## TiAgCu4 (F-43m), neutral Ag-on-Cu antisite, 24-atom cell, from the pure elements
MACE-MPA-0 (machine-learned potential) results
formation energy: 0.70 eV

## Ga3 Hf4 Pt1 (#25), neutral Ga antisite on the Pt site, supercell size: 32 atoms
PBEsol results
density of states within about 0.4 eV of the Fermi level: 0.620 states/eV per atom